According to HSE03, the (10-10) surface of TlBiTe2 (R-3m) (7.9 Å film) (remark: doubtful: the step to a band edge, which was taken from another method's bands, may not hold here) has a theoretical band gap E<sub>g</sub> of 0.34 eV.

At the HSE06@PBE level, the (11-20) surface of KBrF6 (R-3) (7.6 Å film) shows a theoretical band gap E<sub>g</sub> of 5.22 eV.

At the HSE06@PBE level, Cd<sub>2</sub>IP (#156) shows a theoretical band gap E<sub>g</sub> of 0.85 eV.

At the HSE06 hybrid DFT level, the (11-20) surface plane of ClILi<sub>2</sub> (#166) (4.0 Å thick) shows a theoretical band gap E<sub>g</sub> of 5.36 eV.

At the HSE06 hybrid DFT level, the (010) surface plane of InN<sub>2</sub>Sc (#12) (8.1 Å thick) shows a theoretical band gap E<sub>g</sub> of 0.59 eV.

At the DFT (PBE) level, the (001) surface plane of FeSi-type osmium monosilicide (4.7 Å thick) shows a theoretical band gap E<sub>g</sub> of 0.00 eV. In the lab, bulk OsSi (cubic, P213) shows a band gap of 0.34 eV.

According to HSE06@PBE, the (100) surface plane of SSe<sub>2</sub>Zn<sub>3</sub> (#36) (17.6 Å thick) has a theoretical band gap E<sub>g</sub> of 3.02 eV.

According to HSE06@PBE, Cl<sub>6</sub>CsPbRbSn (#10) has a theoretical band gap E<sub>g</sub> of 2.06 eV.

At the DFT (PBE) level, Hg<sub>2</sub>S<sub>3</sub>SeZn<sub>2</sub> (#25) shows a theoretical band gap E<sub>g</sub> of 0.27 eV.

According to DFT (PBE), the (11-20) surface of wurtzite HgSe (P63mc) (6.6 Å film) has a theoretical band gap E<sub>g</sub> of 1.01 eV. Experiment gives bulk HgSe (F-43m) a band gap of 0.0 eV (zero-gap material).

At the HSE06+D3(BJ) level, the (100) surface plane of O<sub>4</sub>SiSn (#31) (4.5 Å thick) (remark: doubtful: the cell's symmetry or starting geometry may have kept it from a lower structure) shows a theoretical band gap E<sub>g</sub> of 0.77 eV.

At the PW91 level, Heusler GaLiPd<sub>2</sub> (#225) shows a theoretical band gap E<sub>g</sub> of 0.00 eV.